grain-boundary Cu in bcc Mo, S3 (111)[1-10] symmetric tilt boundary, one solute atom per 0.69 nm² | r²SCAN (remark: this method missed its lab check) | minimum segregation energy over all sites, relative to a substitutional site in bulk Mo (negative if bound) -1.09 eV